Calculated properties

[LMBJ] SO3 in Ama2: theoretical energy band gap = 7.04 eV
[SCAN+rVV10] Sc6PtS2 in P-62m: theoretical energy band gap = 0.00 eV
[HSE06] orthorhombic K2CuC2O6 in No. 43, 9 GPa: theoretical energy band gap = 3.96 eV
[PBEsol] rhombohedral tungsten cobalt nickel silicide WCo4NiSi9 in No. 160, uniaxial strain ∥ [1-100]: -1.2%: theoretical energy band gap = 0.00 eV
[HSE06] monoclinic Ag4Au4Al intermetallic in No. 8: theoretical energy band gap = 0.00 eV
[DD-r2SCANH] monoclinic C6H7N3OS in No. 14, 2 GPa: theoretical energy band gap = 4.32 eV
[r2SCAN] CdZn4O5 in Immm, on the lattice of MgZn4O5: theoretical energy band gap = 1.24 eV
[v2-sregTM] monoclinic rubidium sodium gold antimonide Rb3NaAu2Sb2 in No. 6: theoretical energy band gap = 0.91 eV
[HSE06] monoclinic YLuMg2P2O2 in No. 10: theoretical energy band gap = 2.74 eV
[HSE06] orthorhombic calcium lead hafnium oxide CaPb2Hf3O9 in No. 65 (remark: doubtful: the k-points may have missed a band edge, or a crossing of bands): theoretical energy band gap = 4.26 eV
[HSE06] tetragonal magnesium lead zinc selenide MgPbZn2Se4 in No. 121, in the MgCdZn2Se4 lattice: theoretical energy band gap = 1.68 eV
[HSE06] monoclinic cesium mercury telluride Cs2Hg2Te3 in No. 12, +4.5% [100]/[010] shear strain: theoretical energy band gap = 0.88 eV